{"compound": "Ga3BAsSb2P", "space_group": "Pm", "method": "HSE06", "remark": "doubtful", "calculated smallest direct gap [eV]": 0.422}